First-principles data

vdW-DF predicts that neutral Vac_In (site 5 of 5) in In5GaP4Sb2 (space group No. 156) (36-atom cell, from the pure elements) (remark: doubtful: it includes the strain energy of another functional's geometry) has an E_form of 0.1 eV.

r2SCAN meta-GGA predicts that neutral Vac_O (site 2 of 3) in SrIrZnO5 (space group No. 15) (32-atom cell, from the pure elements) (remark: doubtful: the cells may be in different spin or electronic states, so their differences needn't come from the stated change) has an E_form of 2.5 eV.

TM gives neutral H_i in Ru5Si3 (space group No. 193) (32-atom cell, Ru-rich) (remark: doubtful: it includes the strain energy of another functional's geometry) an E_form of -0.1 eV.

PET-OMat-S (machine-learned potential) predicts that neutral Ni_Ge in Ni5GeS2 (space group No. 139) (32-atom cell, from the pure elements) (remark: doubtful: it includes the strain energy of another functional's geometry) has an E_form of 1.5 eV.

OFR2 predicts that neutral Mg_Zn (site 1 of 4) in Mg2CdZn4O7 (space group No. 160) (42-atom cell, from the pure elements) (remark: doubtful: it includes the strain energy of another functional's geometry) has an E_form of -2.4 eV.

DFT (PBEsol) predicts that neutral Se_Te (site 2 of 3) in ordered Ga2Se1.5Te1.5 (space group No. 8) (30-atom cell, from the pure elements) has an E_form of -0.4 eV.

DFT (PBEsol) gives neutral Vac_B (site 2 of 2) in MgTa3B8 (space group No. 191) (48-atom cell, from the pure elements) an E_form of 0.3 eV.

vdW-DF3-opt2 gives neutral Vac_Zr in Zr2MoCu (space group No. 225) (32-atom cell, from the pure elements) (remark: doubtful: it includes the strain energy of another functional's geometry) an E_form of 3.5 eV.

r2SCAN+SOC gives a neutral In interstitial in SrLa5In6 (space group Immm) (24-atom cell, from the pure elements) (remark: doubtful: it includes the strain energy of another functional's geometry) an E_form of 1.3 eV.

vdW-DF-cx gives neutral H_i in Ca2La3Sn3 (space group No. 193) (32-atom cell, from the pure elements) (remark: doubtful: it includes the strain energy of another functional's geometry) an E_form of -1.1 eV.

SCAN+rVV10 predicts that neutral Ir_In (12-fold site) in Sc2IrPtIn4 (space group No. 38) (24-atom cell, from the pure elements) (remark: doubtful: it includes the strain energy of another functional's geometry) has an E_form of 1.0 eV.

HSE06 hybrid DFT predicts that neutral Mo_i in W3MoS2Se6 (space group No. 187) (36-atom cell, from the pure elements) (remark: doubtful: it includes the strain energy of another functional's geometry) has an E_form of 3.2 eV.

HSE06 hybrid DFT gives neutral Vac_Zn in ordered BaMg0.75Zn0.25 (space group No. 123) (32-atom cell, from the pure elements) (remark: doubtful: it includes the strain energy of another functional's geometry) an E_form of 0.5 eV.

MACE-MPA-0 (machine-learned potential) predicts that neutral Vac_Te in WSeTe (space group No. 59) (24-atom cell, from the pure elements) (remark: doubtful: it includes the strain energy of another functional's geometry) has an E_form of 2.0 eV.

r2SCAN+rVV10 gives neutral Vac_Ca (site 1 of 2) in Ca3AsP2 (space group No. 189) (36-atom cell, from the pure elements) an E_form of 4.5 eV.

r2SCAN+rVV10 predicts that neutral Vac_F (site 2 of 3) in AgRhF5 (space group No. 15) (28-atom cell, from the pure elements) (remark: doubtful: it includes the strain energy of another functional's geometry) has an E_form of 2.9 eV.

PET-OMAD-S (machine-learned potential) gives neutral Vac_Te in PdTe (palladium monotelluride) (space group No. 166) (28-atom cell, Te-rich) (remark: doubtful: it includes the strain energy of another functional's geometry) an E_form of 1.6 eV.

revTPSS gives neutral Cu_i in KMnSbCl6 (space group No. 149) (27-atom cell, from the pure elements) (remark: doubtful: it includes the strain energy of another functional's geometry) an E_form of 1.7 eV.

HSE06 hybrid DFT predicts that a neutral Mo-on-W antisite (next to 2 Mo and 6 W) in W8Mo (space group I4/mmm) (27-atom cell, W-rich) (remark: doubtful: it includes the strain energy of another functional's geometry) has an E_form of 0.0 eV.

PBEsol+D3(BJ) gives neutral Vac_Cu in BeCu2Cl4 (space group No. 121) (35-atom cell, from the pure elements) (remark: doubtful: it includes the strain energy of another functional's geometry) an E_form of -0.3 eV.

r2SCAN meta-GGA gives neutral La_Mg in MgLaPd (space group No. 189) (27-atom cell, from the pure elements) an E_form of 0.6 eV.

r2SCAN+D3(BJ) gives neutral Vac_Y in YScGa2N4 (space group No. 10) (32-atom cell, from the pure elements) an E_form of 8.5 eV.

r2SCAN meta-GGA predicts that a neutral Sn-on-Ni antisite in NiAlSn (space group F-43m) (24-atom cell, from the pure elements) has an E_form of 2.9 eV.

r2SCAN meta-GGA predicts that neutral Ni_Hf in HfRuNiSi2 (space group No. 119) (25-atom cell, from the pure elements) has an E_form of 2.9 eV.

DFT (PBEsol) gives a neutral O vacancy (site 1 of 4) in BaThP2O8 (space group C2/c) (48-atom cell, from the pure elements) an E_form of 4.6 eV.

r2SCAN meta-GGA gives a neutral Sc-on-Pd antisite (4-fold site) in Sc2HfPd3Ge3 (space group Amm2) (36-atom cell, from the pure elements) an E_form of 0.7 eV.

DFT (PBEsol) gives a neutral Al vacancy (14-fold site) in Pd2CuAl3 (space group P-3m1) (36-atom cell, from the pure elements) (remark: doubtful) an E_form of 1.4 eV.

r2SCAN meta-GGA gives neutral Tl_i in Na2AgTlF6 (space group No. 146) (30-atom cell, from the pure elements) an E_form of 0.4 eV.

DFT (PBEsol) predicts that neutral Y_Au in YAuAgAl (space group No. 216) (32-atom cell, from the pure elements) has an E_form of 2.0 eV.

HSE06 hybrid DFT gives neutral Vac_Al (site 1 of 3) in InGaAl2P4 (space group No. 115) (32-atom cell, from the pure elements) (remark: doubtful: it includes the strain energy of another functional's geometry) an E_form of 5.9 eV.

DFT-LDA predicts that neutral Vac_Ta (site 3 of 3) in Hf3Ta3NbC7 (space group No. 1) (28-atom cell, from the pure elements) (remark: doubtful: it includes the strain energy of another functional's geometry) has an E_form of 6.9 eV.

MACE-MPA-0 (machine-learned potential) predicts that neutral Vac_W in WCr2 (space group No. 227) (24-atom cell, Cr-rich) has an E_form of 4.1 eV.